compound & symmetry & case & theory & remark & result \\
\hline
AgBi₃ & Imm2 & - & r2SCAN+D4 & - & magnetic moment 0.00 μB/atom \\
CuHg2BSe4 & I-42m & - & DFT (r2SCAN) & - & magnetic moment 0.00 μB/atom \\
Fe8TaO4(PO4)7 & P1 & (001) surface & r2SCAN+U & perhaps lowered by a distortion & surface energy 0.64 J/m2 \\
LuNbSi & P4/nmm & - & DFT (r2SCAN) & - & volume 19.7 Å³/atom \\
BiCd₃O₆ & R3̄ & - & DFT (r2SCAN) & - & density 7.45 g/cm³; energy above competing phases 80 meV/atom; cohesive energy 3.28 eV/atom; states at Fermi level 0.61 per eV per atom \\
Co₂PdNb₄S₁₂ & C2/m & (201̄) surface plane, nonmagnetic calculation & r2SCAN+rVV10 & - & surface energy 0.19 J/m2 \\
Bi2Sn2Te5 & P-3m1 & (0001) surface & r2SCAN+rVV10 & - & ionization potential 5.07 eV \\
GeAs2 & Pbam & - & DD-r2SCANH with spin-orbit coupling & - & excess of the least direct gap over the band gap by DD-r2SCANH 0.04 eV \\
Tm₂PdAs & P2₁/m & - & DFT (r2SCAN) & - & formation energy -1.23 eV/atom \\
Zr4Rh2N & Fd-3m & (111) surface & DFT (r2SCAN) & on the Zr3N side of (111), O nearest to Zr, H to N & barrier to splitting adsorbed H2O in r2SCAN 0.03 eV; transition-state energy for splitting H2O in r2SCAN -0.926 eV \\
Y₃Pd₂ & R3̄ & (213̄1) surface plane & r2SCAN+rVV10 & - & work function 3.44 eV \\
Ti₂V₂Co & I4/mmm & - & r2SCAN+rVV10 & - & magnetic moment 0.00 μB/atom \\
K2Sn2S3 & P21/c & - & r2SCAN+rVV10 & - & volume 28.6 Å³/atom \\
Pd₃₂O & P4̄3m & nonmagnetic calculation & DFT (r2SCAN) & - & density 11.59 g/cm³; cohesive energy 4.04 eV/atom; states at Fermi level 1.802 per eV per atom \\
ordered BeGe₀.₅Si₀.₅P₂ & I4̄ & - & a fit to the RPA's screening (on r2SCAN's bands) & - & inverse range of the screening 1.27 Å⁻¹ \\
InAl₂₆P₂₇ & F4̄3m & (110) surface plane & DFT (r2SCAN) & - & ionization potential 5.95 eV \\
CaGdO2 & R-3m & - & BEEF-vdW & - & largest atomic moment 6.77 μB; magnetisation 0.00 T; size of the spin polarisation at Fermi level 0.00 %; lead of parallel spins over the best other order -22 meV per magnetic atom \\
Ca2AlNbO6 & P21/c & - & hybrid DFT (HSE06) & - & calculated least direct gap 5.19 eV; calculated band gap with spin-orbit coupling 5.11 eV \\
RbSbSe₂ & P1̄ & - & DFT (r2SCAN) & - & magnetic moment 0.00 μB/atom \\
K₂PdC₂ & P3̄m1 & - & r2SCAN+rVV10 & - & volume 23.3 Å³/atom \\
La3Pd4Zn4 & Immm & - & RPBE & - & adsorption energy of OH by RPBE -1.48 eV; adsorption energy of Cl less that of OH by RPBE -0.666 eV \\
AgMgVO₄ & Pnma & - & DFT (r2SCAN) & - & free energy of adsorbed OH 1.07 eV \\
CNSOF5 & P-1 & - & DD-r2SCANH & - & excess of the least direct gap over the band gap by DD-r2SCANH 0.12 eV \\
Ta₂Mn₃Ir & R3̄m & - & DFT (r2SCAN) & - & density 13.48 g/cm³; energy above competing phases 28 meV/atom; cohesive energy 5.75 eV/atom; states at Fermi level 0.83 per eV per atom \\
CN & R3̄m & - & r2SCAN+rVV10 & - & density 1.99 g/cm³; energy above competing phases 299 meV/atom; cohesive energy 5.98 eV/atom \\
Zr₅BBi₃ & P6₃/mcm & (213̄0) surface plane & DFT (r2SCAN) & - & surface energy 1.02 J/m2 \\
Y₆WO₁₂ & R3̄ & (213̄1) surface plane & DFT (r2SCAN) & - & surface energy 1.04 J/m2 \\
Y4Se3S2 & C2/m & - & DFT-PBEsol & - & calculated band gap 0.00 eV \\
ZrAsTe & Immm & - & r2SCAN+rVV10 & - & density 6.83 g/cm³; energy above competing phases -13 meV/atom; cohesive energy 4.87 eV/atom; states at Fermi level 0.12 per eV per atom \\
NaNpO₄ & Cmmm & - & DFT (r2SCAN) & - & magnetic moment 0.00 μB/atom \\
YInS₃ & P2₁/m & - & DFT (r2SCAN) & - & shear modulus 16 GPa; Young's modulus 42 GPa \\
OsBe₄Cd₃Sn₈P₁₆ & I4̄ & - & DFT (r2SCAN) & - & volume 22.2 Å³/atom \\